{"compound": "1,4-di-tert-butyl-1,4-diazabutadiene adsorbed on α-cristobalite SiO2(101) with 4.9 single silanols per nm²", "system": "adsorbed without dissociation, 0.61/nm²", "method": "HSE06-D3//r2SCAN+rVV10", "remark": "the same calculation in r2SCAN+rVV10 missed its lab check", "adsorbate binding energy E_b (more negative = stronger binding) [eV]": -1.15}